Computed values

HSE06 hybrid DFT gives the (100) surface of RbNa2SbO4 in I-42m (11.9 Å film) a theoretical minimum direct band gap of 4.178 eV.